Computed values

At the r2SCAN level, a neutral Cu-on-In antisite defect (Cu_In) in Heusler TiCu₂In (32-atom cell) shows a mean outward NN displacement Δr around the defect of -0.148 Å and a maximum change in position of a host atom of 0.148 Å.

At the r²SCAN+D3(BJ) level, a neutral S vacancy (V_S) (site 2 of 5) in Ti₂Sn₃S₁₀ (titanium tin sulfide) (space group P3̄m1) (45-atom cell) shows a mean outward NN displacement Δr around the defect of 0.006 Å and a maximum change in position of a host atom of 0.684 Å.

According to r2SCAN, a neutral La vacancy (V_La) in LaGaSe₂ (lanthanum gallium selenide) (space group Pmn2₁) (32-atom cell) has a mean outward NN displacement Δr around the defect of -0.033 Å and a maximum change in position of a host atom of 0.728 Å.

At the r2SCAN level, a neutral Ti-on-In antisite (site 1 of 2) in CaIn2TiO6 (space group R3) (40-atom cell) shows a mean outward NN displacement Δr around the defect of -0.160 Å and a maximum change in position of a host atom of 0.241 Å.

At the r2SCAN level, a neutral Ca-on-Sr antisite in SrCaHgP2 (space group Cmc21) (30-atom cell) shows a mean outward NN displacement Δr around the defect of -0.052 Å and a maximum change in position of a host atom of 0.088 Å.

At the r2SCAN level, a neutral Y vacancy (next to 2 As, 1 S and 3 Te) in Y8As3Te4S (space group R-3m) (32-atom cell) shows a mean outward NN displacement Δr around the defect of 0.008 Å and a maximum change in position of a host atom of 0.124 Å.

At the r2SCAN level, a neutral Cu vacancy in YCu2Ga2 (space group I4/mmm) (25-atom cell) shows a mean outward NN displacement Δr around the defect of -0.316 Å and a maximum change in position of a host atom of 0.352 Å.

At the r2SCAN level, a neutral Ta vacancy (V_Ta) in Hf-Ta-Pd compound HfTaPd₆ (space group P6₃/mmc) (48-atom cell) shows a mean outward NN displacement Δr around the defect of 0.027 Å and a maximum change in position of a host atom of 0.037 Å.

At the r2SCAN level, a neutral Ru vacancy (V_Ru) in Ti-Mo-Ru compound Ti₂MoRu (space group P4/mmm) (32-atom cell) shows a mean outward NN displacement Δr around the defect of -0.027 Å and a maximum change in position of a host atom of 0.038 Å.

According to PBEsol, a neutral P-on-In antisite (next to 4 As) in In2Al3PAs4 (space group P1) (30-atom cell) has a mean outward NN displacement Δr around the defect of -0.088 Å and a maximum change in position of a host atom of 0.145 Å.

According to r2SCAN, a neutral Cu vacancy (V_Cu) (site 2 of 3) in Zr-Cu-Zn compound ZrCu₉Zn₂ (space group C2/m) (36-atom cell) has a mean outward NN displacement Δr around the defect of -0.151 Å and a maximum change in position of a host atom of 0.243 Å.

At the r2SCAN level, a neutral Ga vacancy (V_Ga) in ordered Ga₀.₂₅Al₀.₇₅As₀.₅P₀.₅ (space group Pm) (32-atom cell) shows a mean outward NN displacement Δr around the defect of 0.026 Å and a maximum change in position of a host atom of 0.090 Å.

According to PBEsol, a neutral Mn vacancy in MoMnF5 (space group C2/c) (28-atom cell) has a mean outward NN displacement Δr around the defect of 0.181 Å and a maximum change in position of a host atom of 0.389 Å.

At the r2SCAN level, a neutral Se-on-Te antisite defect (Se_Te) (site 1 of 3) in ordered CdS₀.₁₂₅Se₀.₂₅Te₀.₆₂₅ (space group Pmm2) (32-atom cell) shows a mean outward NN displacement Δr around the defect of -0.133 Å and a maximum change in position of a host atom of 0.159 Å.

According to r2SCAN, a neutral Fe vacancy (V_Fe) (next to 1 Co and 5 Fe) in Nb-Fe-Co-Al compound Nb₃Fe₇CoAl (space group P3m1) (36-atom cell) (remark: not the ground state) has a mean outward NN displacement Δr around the defect of -0.102 Å and a maximum change in position of a host atom of 0.168 Å.

According to r2SCAN, a neutral Ge vacancy (V_Ge) in Ti₃TaGe₂Si₆ (space group C222) (24-atom cell) has a mean outward NN displacement Δr around the defect of -0.040 Å and a maximum change in position of a host atom of 0.170 Å.

According to r2SCAN, a neutral Si-on-Ge antisite (site 2 of 5) in SiGe5N8 (space group Pm) (28-atom cell) has a mean outward NN displacement Δr around the defect of -0.082 Å and a maximum change in position of a host atom of 0.090 Å.

According to r2SCAN, a neutral Pd vacancy (V_Pd) (9-fold site) in Sr-Pd-Bi compound SrPd₂Bi₂ (space group P1̄) (30-atom cell) has a mean outward NN displacement Δr around the defect of -0.008 Å and a maximum change in position of a host atom of 0.128 Å.

At the r2SCAN level, a neutral Ag vacancy (V_Ag) (site 2 of 2) in Au-Ag compound AuAg₃ (space group I4/mmm) (32-atom cell) shows a mean outward NN displacement Δr around the defect of -0.039 Å and a maximum change in position of a host atom of 0.057 Å.

At the r2SCAN level, a neutral O vacancy in Ba2SrMgO (space group P4/mmm) (30-atom cell) shows a mean outward NN displacement Δr around the defect of 0.197 Å and a maximum change in position of a host atom of 0.400 Å.

According to r2SCAN, a neutral W-on-Si antisite (site 1 of 2) in W2TiSi2C5 (space group R3m) (40-atom cell) has a mean outward NN displacement Δr around the defect of 0.077 Å and a maximum change in position of a host atom of 0.159 Å.

According to r2SCAN, a neutral Mn vacancy (V_Mn) in Mn-Au-Cu compound MnAu₅Cu₂ (space group Pbam) (32-atom cell) has a mean outward NN displacement Δr around the defect of -0.041 Å and a maximum change in position of a host atom of 0.132 Å.

At the r2SCAN level, a neutral Ga vacancy (V_Ga) (site 2 of 3) in Sr-Ga compound Sr₂Ga₃ (space group Cmcm) (50-atom cell) shows a mean outward NN displacement Δr around the defect of 0.092 Å and a maximum change in position of a host atom of 0.166 Å.

At the r²SCAN+rVV10 level, a neutral O vacancy (V_O) (1-fold site) in CoRe₂O₈ (cobalt rhenium oxide) (space group P3̄) (33-atom cell) shows a mean outward NN displacement Δr around the defect of 0.296 Å and a maximum change in position of a host atom of 0.296 Å.

At the r2SCAN level, a neutral La vacancy in LaNiO3 (space group Imma) (40-atom cell) shows a mean outward NN displacement Δr around the defect of 0.154 Å and a maximum change in position of a host atom of 0.341 Å.

At the r²SCAN+D3(BJ) level, a neutral Se-on-S antisite defect (Se_S) (site 2 of 2) in TiSn₃S₂Se₆ (space group P3m1) (36-atom cell) shows a mean outward NN displacement Δr around the defect of 0.040 Å and a maximum change in position of a host atom of 0.044 Å.

At the r2SCAN level, a neutral Zr vacancy (V_Zr) in Zr-Ni-Cu compound ZrNiCu₄ (space group F4̄3m) (24-atom cell) shows a mean outward NN displacement Δr around the defect of 0.017 Å and a maximum change in position of a host atom of 0.177 Å.

According to r²SCAN+rVV10, a neutral Te vacancy (site 3 of 3) in NbW3S5Te3 (space group P3m1) (36-atom cell) has a mean outward NN displacement Δr around the defect of 0.130 Å and a maximum change in position of a host atom of 0.430 Å.

According to r2SCAN, a neutral La vacancy (V_La) (site 1 of 2) in La-Cu-Zn compound La₃Cu₄Zn₇ (space group C2/m) (28-atom cell) has a mean outward NN displacement Δr around the defect of -0.087 Å and a maximum change in position of a host atom of 0.786 Å.

At the r2SCAN level, a neutral Pb vacancy (site 2 of 4) in Pb8S4Se3Te (space group P-1) (32-atom cell) shows a mean outward NN displacement Δr around the defect of 0.076 Å and a maximum change in position of a host atom of 0.238 Å.

According to r2SCAN, a neutral Mg vacancy (V_Mg) in Ba₂Mg₂Sb₂O (space group P6₃/mmc) (42-atom cell) has a mean outward NN displacement Δr around the defect of 0.309 Å and a maximum change in position of a host atom of 0.309 Å.

According to r2SCAN, a neutral Sc vacancy (V_Sc) (site 2 of 3) in ordered Sc₀.₇₅In₀.₁₂₅Al₀.₁₂₅N (space group P4̄2m) (32-atom cell) (remark: doubtful: the cell, or its vacuum, may be too small for this result) has a mean outward NN displacement Δr around the defect of 0.402 Å and a maximum change in position of a host atom of 0.412 Å.